First-principles data

Crystal	Symmetry	System	Method	Distance from Mn to its farthest first-shell neighbor [angstrom]	avg. transverse strain εT [%]
NiCo2Mn	Pmma, No. 51	uniaxial strain ε = +2% along [010]	PBE	2.529	-0.515